Calculated properties

At the PBEsol+DMFT level, Mo substituting for V in α-Sr2VO4 [I4/mmm] (1 in 5) shows a largest paramagnetic-state d-shell local moment at long times of 1.196 μB and a maximum equal-time d-shell moment of 1.789 μB.
At the PBEsol+DMFT level, L12 Ni3Si shows a largest paramagnetic-state d-shell local moment at long times of 0.071 μB and a maximum equal-time d-shell moment of 1.002 μB.